Simulation summary

DFT-r2SCAN predicts that a tetragonal Ca5Ge3(112) slab in No. 140 has an E_vac − EF of 2.4 eV.
DFT-r2SCAN predicts that a triclinic Ti2Ta4Nb5(02-1) slab in No. 2 has an E_vac − EF of 4.4 eV.